Simulation summary

Formula & Space group & Functional & Energy of formation of the compound per atom of barium at the RPA level [eV] \\
\hline
Ba1 Sn1 & No. 63 & derived from the RPA on formation and cohesion (on PBEsol's orbitals) & -1.64 \\